r2SCAN+U predicts that Mo12CrIn11O48 [Cmmm] has a formation energy of -1.98 eV/atom.
PBE0 gives Ca7LaF16 [Fm-3m] a formation energy of -4.00 eV/atom.
B3LYP predicts that Sn15CrO32 [Fmmm] has a formation energy of -1.67 eV/atom.
r2SCAN+rVV10 gives NbTeSe [R3m] a formation energy of -0.77 eV/atom.